α-Al2O3 (R-3c), Ga on Al's site next to Mg on Al's site, charge 0, spin 1/2, about C1 symmetry, nucleus: O with 4 Al at 1.88 to 2.03 Å, 2.48 Å from the atom with the most spin / r2SCAN on HSE06 geometries (remark: in a test radical the isotropic part was over 25% off the all-electron value) / Fermi contact hyperfine coupling a_iso of ¹⁷O -25.4 MHz / anisotropic part b of the ¹⁷O hyperfine interaction (A∥ = a_iso + 2b) -27.7 MHz
baddeleyite-type HfO₂, interstitial copper atom complexed with hafnium-site scandium, charge +1, spin 1/2, about C1 symmetry, nucleus: O with 1 Cu at 1.93 Å and 3 Hf at 2.15 to 2.21 Å, 1.93 Å from the atom with the most spin / r2SCAN on HSE06 geometries (remark: in a test radical the isotropic part was over 25% off the all-electron value) / Fermi contact hyperfine coupling a_iso of ¹⁷O -44.0 MHz / anisotropic part b of the ¹⁷O hyperfine interaction (A∥ = a_iso + 2b) -17.7 MHz
wurtzite ZnO (P63mc), Cu on Zn's site next to Si on Zn's site, charge +2, spin 1/2, about C1 symmetry, nucleus: O with 1 Cu at 1.89 Å and 3 Zn at 1.96 to 2.01 Å, 1.89 Å from the atom with the most spin / HSE06 hybrid DFT / Fermi contact hyperfine coupling a_iso of ¹⁷O -38.8 MHz / anisotropic part b of the ¹⁷O hyperfine interaction (A∥ = a_iso + 2b) -17.1 MHz / quadrupolar coupling constant χ of oxygen-17 -2.10 MHz / EFG asymmetry parameter η 0.23 / integrated spin magnetization in the atom's Voronoi volume 0.096 electrons / l = 0 projected spin population in the atom's PAW sphere 0.005 electrons
MgO (Fm-3m), Ga on Mg's site next to Sc on Mg's site, charge -1, spin 1/2, about C2v symmetry, nucleus: O with 5 Mg at 1.96 to 2.15 Å, 3.64 Å from the atom with the most spin, mean of 2 alike / PBEsol on HSE06 geometries (remark: not a gapped ground state in this method) / Fermi contact hyperfine coupling a_iso of ¹⁷O -21.0 MHz / anisotropic part b of the ¹⁷O hyperfine interaction (A∥ = a_iso + 2b) -2.34 MHz / quadrupolar coupling constant χ of oxygen-17 0.80 MHz / integrated spin magnetization in the atom's Voronoi volume 0.016 electrons